DFT results

GaIn7P8 (Cm, no. 8), S at the P position (site 5 of 8), 1 of 16 replaced by r2SCAN+D3(BJ)-ATM (remark: doubtful: it includes the strain energy of another functional's geometry) → substitution energy 0.17 eV
BiMgSrI (R-3m, no. 166) by HLE17 → mean electron effective mass 0.21 m_e